DFT results

Q: What does r2SCAN+rVV10 give for a loss peak (mostly the O-H stretch of hydrogen-bonded OH bonded to Si; the lower in wavenumber of 2 such) in the infrared difference spectrum (after less before, reacting groups only, field normal to the surface, 20 cm-1 line width) of the step Ge-O-H* + Hf(NMe2)4 → Ge-O-Hf(NMe2)3* + HNMe2 (earlier: GeCl4 binds at O-H and loses Cl as HCl, then H2O replaces the grafted group's Cl with OH, releasing HCl (three times)) on hydroxylated (101) face of α-cristobalite SiO2 with 4.9 OH nm⁻² present as single silanols (1.6 nm² cell) (remark: such values missed their lab check in r2SCAN+rVV10; the product may have lower forms)?
A: The harmonic vibrational frequency is 3441 cm⁻¹.

Q: What does RPBE at r2SCAN's lattice give for the complex formed by a N substitutional on O and a N substitutional on O (N_O–N_O) in hexagonal lanthana (space group P-3m1, no. 164) (charge +3, at a 4-fold site of O, C2h symmetry, local vibrational mode: the only one, mainly a stretch of N-N) (remark: its lab check passed, but had no case like this)?
A: The harmonic frequency is 1822 cm⁻¹.